First-principles data

Crystal & Symmetry & System & Functional & Result \\
\hline
Hf₂AlN MAX phase & P6₃/mmc, no. 194 & - & GGA-PBEsol & D(E) averaged from about 0.2 eV below to about 0.2 eV above EF 0.344 states/eV per atom; Hill-averaged shear modulus GH 115.0 GPa; E_Hill 279.6 GPa; C11 314.1 GPa; C12 82.64 GPa; C13 102.4 GPa \\
Ba₂Ca₃Ag₂ & C2/m, no. 12 & (110) face, film thickness 8.4 Å & HSE & work function φ 2.53 eV \\
ordered Na₂AgP₀.₅Sb₀.₅ & Amm2, no. 38 & point defect S_Sb, 1 out of 4 & r²SCAN+D3(BJ)-ATM & energy of substitution -0.47 eV \\
Pd3Se4 & R-3m & - & TM & D(E) averaged from about 0.4 eV below to about 0.4 eV above EF 0.393 states/eV per atom \\